[PBEsol] ZrNbW2N4 (#187): electronic DOS in a window of about ±0.2 eV centered on the Fermi energy = 0.205 states/eV per atom, arithmetic mean of the Voigt and Reuss shear moduli = 172.7 GPa, VRH Young's modulus = 443.0 GPa, C11 = 619.0 GPa, C12 = 218.7 GPa, C13 = 201.4 GPa
[r2SCAN+rVV10] VOBr2 (#71): mean atomic volume = 20.8 Å³ per atom
[PBEsol+D3(BJ)] CaAg3Ga2 (#191), Si_Ga, site fraction 1/12 (remark: doubtful: it includes the strain energy of another functional's geometry): substitution energy E_sub = 0.38 eV
[HSE06] KCr5S8 (#12), K_i (q = 0), 28 atoms per supercell, pure elements as reference (remark: not the ground state; doubtful: it includes the strain energy of another functional's geometry): defect formation energy = 0.78 eV
[LDA] Pt2B (P63/mmc): electronic DOS in a window of about ±0.4 eV centered on the Fermi energy = 0.507 states/eV per atom
[r2SCAN] SrRuO3 (C2221), K substituting for Sr (10-fold site), 1 in 8: substitution energy E_sub = 3.06 eV
[r2SCAN+rVV10] Ca5Ge3O (#69), Co_Ge (8-fold site), site fraction 1/12: substitution energy E_sub = 2.72 eV
[r2SCAN] Sr2PdZnAl6 (#148), Si_Al, site fraction 1/24: substitution energy E_sub = 0.51 eV
[HISS] ZrSnO4(001) surface (#15), 5.7 Å thick: computed bandgap energy = 4.21 eV
[HSE06] Sn2BiSbSe5(010) surface (#8), 11.7 Å thick: computed bandgap energy = 1.28 eV
[SevenNet-0 (machine-learned potential)] MgMnZn4Se6 (#174): highest Γ-point phonon frequency of the simulation cell = 266.8 1/cm
[MACE-MPA-0 (machine-learned potential)] ScRuPtSn (#119), Sb_Sn, site fraction 1/8: substitution energy E_sub = 0.46 eV
[vdW-DF3-opt2] HfZrS2Se2 (#8), two-dimensional (2D) nanosheet, 1-layer slab: computed bandgap energy = 0.78 eV
[LDA] KCr5Se8 (#12), Se_i (q = 0), 28 atoms per supercell: M_tot per cell = 30 μ_B, largest on-site spin moment = 3.390 μ_B
[r2SCAN+rVV10] ScCo6Ge6(10-11) surface (#191), 11.3 Å thick (remark: doubtful: it includes the strain energy of another functional's geometry): E_surf = 1.99 J/m²
[PBEsol] CaNi4O8 (#166), Cu_Ni (site 1 of 2), site fraction 1/8 (remark: doubtful): cell parameter a = 5.666 angstrom, c-axis lattice parameter = 16.54 angstrom, average bond length at the dopant site (6 nearest neighbors) = 1.996 angstrom, per-atom volume change ΔV/V0 = 0.783 %